Calculated properties

* rock salt magnesium selenide: LC-ωPBE computed largest eigenvalue gap in the neighborhood of the Fermi level 7.830 eV, computed HOMO-LUMO gap 7.830 eV; vs experiment: MgSe (zincblende, F-43m): band gap 4.0 eV
* YGa2AlN4 (Pmm2), S substituting for N (next to 2 Al and 2 Ga), 6.25% S: DFT-HSE06 computed largest eigenvalue gap in the neighborhood of the Fermi level 2.585 eV, computed HOMO-LUMO gap 0.000 eV